Computed values

compound & case & theory & remark & result \\
\hline
amorphous InGaZnO4 & In atom (with a share of the trapped electrons; neighbours O at 2.19, 2.25 and 2.28 Å; nearest metal In at 2.80 Å; 1.86 Å from the defect) at an O vacancy (charge 0; the missing O was bonded to 2 In and 1 Ga; nearest metals In at 1.9 Å, In at 1.9 Å, Ga at 3.0 Å, In at 3.1 Å and Ga at 3.5 Å) & r2SCAN ΔSCF & not checked against measurements; a learned potential made the glass & core-level In 3d binding-energy shift (relative to its element's mean in the defect-free film) -0.17 eV \\
α-cristobalite SiO2(101) with 4.9 Q³ silanols/nm² & surface O atom (bonded to Si, and to Hf of the adsorbate; 0.3 Å below the adsorbate-free surface's top heavy atom) beside the adsorbed product of the step O-HfCl3* + O → O-HfOCl2* + Cl (earlier: HfCl4 binds at O-H and loses Cl as HCl), adsorbed at an areal density of 0.61/nm² & r2SCAN on r2SCAN+rVV10 geometries & the product may have lower forms & Bader charge of O (ground state) -1.43 e; Bader charge of O (with the core hole, counting its charge) -0.82 e \\